Computed values

compound & space group & case & theory & calculated bandgap energy [eV] \\
\hline
Cs2 Pd1 Pt2 Se4 & Fmmm & - & GGA-PBEsol & 0.8 \\
Cl4 Fr2 Pb1 & I4/mmm & - & HSE & 3.5 \\
Mg2 Os2 P1 & P4/mbm & - & HSEsol & 0.0 \\
F6 Os1 Rb1 & R-3 & constrained to the KOsF6 lattice & r²SCAN & 2.0 \\